Si(100)-(2×1):Cl with one Cl per dimer atom, reaction Cl* + MoO2Cl2 → MoO2Cl3* (bound by one of its O in the place of that Cl), in-plane cell area 1.18 nm² by r2SCAN+rVV10 → r(Mo–Cl) for the bond formed, product structure 2.36 Å, r(O–Si) for the bond formed, product structure 1.65 Å